First-principles data

An O atom (in C8H19N2OW; bonded to H and W; accepting an H bond from O, donating an H bond to O) of the adsorbed product of the step O-W(NtBu)2(NMe2)* + H2O → O-W(NtBu)2(OH)* + HNMe2 (earlier: W(NtBu)2(NMe2)2 binds at O-H and loses NMe2 as HNMe2) on silanol-terminated SiO<sub>2</sub> (α-cristobalite, (101) face) with 4.9 single ≡Si–OH sites per nm² (areal coverage of 0.61 per square nanometer) was studied in r2SCAN on r2SCAN+rVV10 geometries (remark: the product may have lower forms), where its ground-state Bader charge of O equals -1.22 e, its QTAIM charge of O in the presence of the core hole, including the hole's charge equals -0.80 e and its adsorbate Bader electron gain in the core-hole state (overstates charge transfer) equals 0.15.
Within r²SCAN, Zr on Hf's site next to a vacancy of O in monoclinic HfO2 (space group P21/c) (charge 0, on the O site with 4 Hf at 2.14 to 2.25 Å) (remark: the vacancy's electrons may be shared out unevenly) is found to have an atoms-in-molecules (AIM) charge of one oxygen atom 2.8 Å from the defect's center of -1.36 e, an atoms-in-molecules (AIM) charge of one oxygen atom 3.0 Å from the defect's center of -1.30 e, an O QTAIM charge (single atom, 3.1 Å from the defect centre, lower-valued of 2 site types there) of -1.38 e, a Bader charge of one O atom 3.1 Å from the defect center (higher value of the 2 types at that distance) of -1.30 e, an atoms-in-molecules (AIM) charge of one oxygen atom 3.3 Å from the defect's center of -1.37 e and an atoms-in-molecules (AIM) charge of one oxygen atom 3.5 Å from the defect's center of -1.30 e.
A surface O atom (bonded to H, and to C of the adsorbate; 1.6 Å above the adsorbate-free surface's top heavy atom) beside reacted CO2 (turned into CHO3 (with OH from the slab, on Al)) on OH-terminated amorphous Al<sub>2</sub>O<sub>3</sub> (7.2 OH nm⁻²) (areal coverage of 0.90 per square nanometer) was studied in r2SCAN on r2SCAN+rVV10 geometries (remark: one small patch, and a learned potential made the glass; the surface is metastable, as it has a lower form; other products may be lower), where its ground-state Bader charge of O equals -1.16 e and its QTAIM charge of O in the presence of the core hole, including the hole's charge equals -0.72 e.
A surface O atom (bonded to 2 Ga, and to Zn of the adsorbate; 0.4 Å below the adsorbate-free surface's top heavy atom) beside intact adsorbed ZnEt2 on bare amorphous InGaZnO4 (coverage 0.86 per nm²) was studied in r2SCAN on r2SCAN+rVV10 geometries (remark: one small patch, and a learned potential made the glass; at best metastable, as a reacted form is lower), where its ground-state Bader charge of O equals -1.24 e and its QTAIM charge of O in the presence of the core hole, including the hole's charge equals -0.76 e.